Simulation summary

DFT (PBEsol) predicts that rhombohedral GePbCSn (R3m) has an atomic volume of 23.4 Å³/atom. SevenNet-0+D3(BJ) (machine-learned potential) predicts that ZrO2 (Pca21) has a formation energy per atom of -3.42 eV atom⁻¹. Experiment gives ZrO2 (monoclinic, P21/c) a formation enthalpy of -258.5 kcal/mol (298 K). DFT (r2SCAN) predicts that the (100) surface of ReGe2 (C2/m) (16.0 Å film) has a vacuum work function of 4.71 eV. DFT (PBE) gives a (0 0 1)-oriented monoclinic NaMnF4 surface (P21/c) (t_film = 5.6 Å) an ionization energy of 6.85 eV.